Simulation summary

At the DFT (PBE) level, ordered Ba0.8Ca0.2O (space group I4/mmm) (+1.6% biaxial strain in the (100) plane, other dimensions held) shows a harmonic mean of the directional hole effective masses of 1.128 m_e, an E_strain of 4.210 meV atom⁻¹ and a direction-averaged in-plane stress σip (positive for tension) of 2.097 GPa.
At the LAK level, ordered GeS0.125Se0.875 (space group Pm) (-3% biaxial strain in the (001) plane) shows a harmonic mean of the directional hole effective masses of 0.261 m_e.
According to PBEsol+U, KCuO (space group I4/mmm) (remark: doubtful) has a harmonic mean of the directional hole effective masses of 3.260 m_e.
At the MS2 level, HfZr2SiO8 (space group C2/m) shows a harmonic mean of the directional hole effective masses of 2.395 m_e.